Simulation summary

Q: What does HSE06 give for Mg2NiGa3 in Cmcm (remark: doubtful: it includes the strain energy of another functional's geometry)?
A: The E_form is -0.27 eV per atom.